indium(III) nitride (InN) (space group F-43m, No. 216), (110) surface plane, d_slab = 14.1 Å by GGA-PBEsol → ionization potential 5.26 eV
1T-chromium ditelluride (space group P-3m1, No. 164), 2D sheet, N = 4 layers by rVV10 → density of states within about 0.2 eV of the Fermi level 0.576 states/eV per atom, spin polarisation near the Fermi level 47.01 %, largest spin moment on one atom 2.694 μB
LaYN2 (space group P4/mmm, No. 123) by r²SCAN → calculated band gap 0.00 eV
dicobalt phosphide (Co2P) (space group I4/mmm, No. 139), neutral V(Co), 24-atom simulation cell, +1.5% equibiaxial strain parallel to (001) by DFT-LDA → density of states within about 0.4 eV of the Fermi level 0.623 states/eV per atom